Formula; Symmetry; System; Theory; Remark; Result
amorphous gallium-zinc oxide (2:1 Ga:Zn); -; O atom (neighbours Ga at 1.85 Å (which has 4 O), Ga at 1.87 Å (4 O), Ga at 1.97 Å (5 O)) (the lower in binding energy of 2 such), sample 3, generated by quenching, no defect introduced, smeared by 1 eV, energy axis anchored to the peak position measured for ZnO; LAK with a full core hole on r2SCAN geometries; "not checked against measurements; a learned potential made the glass"; "peak cross-section of the O K-edge absorption (1st of 2 peaks) 0.99 Mb; peak cross-section of the O K-edge absorption (2nd of 2 peaks) 1.08 Mb"
hydrogenated amorphous silicon carbide (SiC:H) with 42% H (modelled as Si40C44H60); -; reaction Si-H + HBr → Si-Br + H2 of one molecule with one Si-H bond, at one 1.49 Å bond picked as typical, with the attacked Si bonded to 2 H and 2 C, and the leaving H to 1 Si; r2SCAN+rVV10; "this method missed its lab check on reaction energies; the glass is a bond-switching model"; "free energy of reaction (each gas at 1 bar, with the by-product removed to the gas, 25 °C) -0.02 eV; free energy of reaction (each gas at 1 bar, with the by-product removed to the gas, 400 °C) 0.09 eV; free energy of reaction (each gas at 1 bar, with the by-product removed to the gas, 900 °C) 0.20 eV"
H-passivated Si₀.₅Ge₀.₅(100)-2×1 surface with one H atom per dimer atom; -; "band of the Si-H stretch of SiH bonded to Ge and two Si (mixed with the Si-H stretch of SiH bonded to two Ge and Si; Si-H stretch of SiH bonded to three Ge; one mode per cell), slab model with a cell area of 1.2 nm²"; rev-vdW-DF2; "not checked against measurements; one random arrangement of the alloy"; infrared intensity (per cell, field normal to the surface) 3.4 km/mol
reaction Ti(N(CH3)2)3(Cp)* + H* → Ti(N(CH3)2)2(Cp)* + HN(CH3)2* on Si-terminated TiSi(210) (axes b < c < a); -; -; harmonic transition-state theory on RPBE//rev-vdW-DF2; "only an estimate, as no saddle converged; further bonds break past the saddle"; "log10 of the forward rate constant in s⁻¹ (200 °C, per site at unit coverages) -9.1; log10 of the forward rate constant in s⁻¹ (300 °C, per site at unit coverages) -5.3; log10 of the forward rate constant in s⁻¹ (400 °C, per site at unit coverages) -2.7; log10 of the backward rate constant in s⁻¹ (300 °C, per site at unit coverages) -10.2"
amorphous InGaZnO_x (In/Ga/Zn molar ratio 1/4/1); -; O atom (bonded to 3 Ga and 1 Zn at 1.93 to 2.05 Å), defect-free, melt-quenched sample 7; r2SCAN with semicore states; "such values missed their lab check; a learned potential made the glass; the sign means little, as η is near 1"; quadrupole coupling C_Q of ¹⁷O 1.15 MHz
inverse spinel dizinc stannate; P4₁22, #91; point defect P_{Sn}, using elemental reference phases for the atomic chemical potentials; rev-vdW-DF2 with HSE06 band edges; not checked against measurements; "formation energy with Fermi level in mid gap -1.20 eV; most stable charge with Fermi level in mid gap 1 e"
pristine Ta(110); -; "surface Ta atom (bonded to 10 Ta, and to Ge of the adsorbate; 0.1 Å above the adsorbate-free surface's top heavy atom) beside reacted GeH4 (split into GeH (on Ta) and 3 × H (on Ta)), coverage 0.81 × 10¹⁴ cm⁻²"; RPBE ΔSCF on r2SCAN+rVV10 geometries; "its lab check passed, but had no case like this; other products may be lower"; "core-level Ta 4f7/2 binding energy (from the Fermi level, calibrated to one measured line) 22.04 eV; core-level Ta 4f7/2 binding-energy shift (relative to the substrate's own line) 0.47 eV"
Ru_Al antisite 4.2 Å below the Al/Ru-terminated RuAl(110) surface; -; -; rev-vdW-DF2; magnetic, but relaxed without spin; "height of Ru above the clean surface's top atoms -4.22 Å; displacement of Ru from the lattice site 0.00 Å; distance from Ru to the nearest Ru 2.60 Å; distance from Ru to the nearest Al 2.98 Å; Bader charge of Ru -0.06 e; largest displacement of a host atom 0.07 Å"
the aqueous oxidation of the Si-Si bond of Si(NH2)3-SiH3 (a cluster model of silicon-rich nitride) by HO2⁻; -; 3 further explicit waters, etchant at 1 mol/L, multistep oxidation; r2SCAN-D4/SMD//B3LYP-D4; this method missed its lab check; "Gibbs energy barrier at 25 °C (largest rise from the reactants or any minimum reached first) 35.7 kJ/mol; log10 of the Eyring rate per bond in s⁻¹ (25 °C, 1 mol/L of etchant) 6.5"
reaction Cu(CF3C(O)CC(CF3)O)(vtms)* → Cu(vtms)* + CF3C(O)CC(CF3)O* on Al/Cu-terminated θ-CuAl2(101); -; vtms: vinyltrimethylsilane, SiC5H12; RPBE//rev-vdW-DF2; "a bond is so stretched that an adsorbate may be little more than its pieces; the saddle has no imaginary mode on a rigid slab"; activation barrier from the adsorbed reactant 0.06 eV
a shorted capacitor of tetragonal (P4mm) PbZr0.5Ti0.5O3 (001) between VN(001) electrodes; -; 17 cation planes thick, ending in (Zr,Ti)O2, ordered alloy, rock-salt VN strained to fit the film, abrupt single-domain model, at the interface that the polarization points away from; r2SCAN+rVV10; not checked against measurements; "distance from the film's outermost cations to the electrode's first plane 2.38 Å; buckling of the electrode's first plane 0.24 Å; Bader charge of the nearer half of the electrode 2.36 e/nm²; mean Bader charge of the film's outermost O -1.25 e; greatest height of the film's O beyond its outermost cations 0.38 Å"
(111) lead monosulfide surface; Fm3̄m, #225; step-cut slab, t = 17.3 Å, 2D cell parameters 8.45 Å, 8.45 Å and 60°; r2SCAN; "may depend on the slab's thickness; may be a surface state"; "depth of the highest filled level below the vacuum level (the lower of its 2 distinct values) 4.51 eV; depth of the highest filled level below the vacuum level (the higher of its 2 distinct values) 4.97 eV"
monoclinic HfO2; P21/c; Sc on Hf's site next to a vacancy of O, charge 0, spin 1/2, on the O site with 3 Hf at a mean 2.08 Å, about C1 symmetry, nucleus: O with 3 Hf at 2.05 to 2.11 Å, 2.11 Å from the atom with the most spin; HSE06; -; "principal ¹⁷O hyperfine value (smallest in size) -1.84 MHz; principal ¹⁷O hyperfine value (middle in size) -2.31 MHz; principal ¹⁷O hyperfine value (largest in size) -11.5 MHz; core-polarization part of the isotropic ¹⁷O hyperfine coupling 1.33 MHz"
α-cristobalite SiO₂(101) surface with 4.9 single silanol groups/nm²; -; reaction O-H* + Al(OMe)3 → O-Al(OMe)2* + MeOH (first ligand exchange), computational cell spanning 1.63 nm^2; transition-state theory on HSE06-D3(BJ)//r2SCAN+rVV10; "r2SCAN+rVV10 missed its lab check on barriers; the products lie above the transition state"; "log10 of the rate constant of crossing the barrier in s⁻¹ (from the adsorbed state, 100 °C) 9.4; log10 of the rate constant of crossing the barrier in s⁻¹ (from the adsorbed state, 200 °C) 9.8; log10 of the rate constant of crossing the barrier in s⁻¹ (from the adsorbed state, 300 °C) 10.0; log10 of the rate constant of crossing the barrier in s⁻¹ (from the adsorbed state, 400 °C) 10.2"
glassy Ga₂O₃; -; "O atom (bonded to 4 Ga; 2.88 Å from the defect) at interstitial H (charge -1; as a hydroxyl; nearest metals Ga at 2.5 Å, Ga at 2.5 Å, Ga at 2.7 Å, Ga at 2.9 Å and Ga at 3.1 Å)"; LAK on r2SCAN geometries; "such values missed their lab check; a learned potential made the glass; metals trap two of the electrons"; quadrupole coupling C_Q of ¹⁷O -1.27 MHz
A-lanthanum sesquioxide; -; Y_{La}–V_{O}, charge -1, spin 1/2, on the O site with 6 La at a mean 2.73 Å, about C1 symmetry, nucleus: Y with 6 O at 2.22 to 3.05 Å, part of the defect, 5.19 Å from the atom with the most spin; r2SCAN on HSE06 geometries; "this charge is never the stable one; the defect's images may have set the spin's place"; net spin on the atom (in its Voronoi cell) 0.075 electrons